| compound | symmetry | theory | cell volume per atom [Å^3/atom] |
|---|---|---|---|
| Nb2Ti2N3 | I4/mmm | HSE06 | 11.1 |